Simulation summary

chalcopyrite CdSnAs₂ in I4̄2d, neutral vacant Cd site (Va_Cd), pure-element reservoirs, 32-atom supercell | r²SCAN | formation energy E_f: 2.54 eV
MgO, (110) surface slab, t ≈ 8 Å, outermost Mg atoms replaced with Cd | GGA-PBE | calculated band-gap energy: 0.96 eV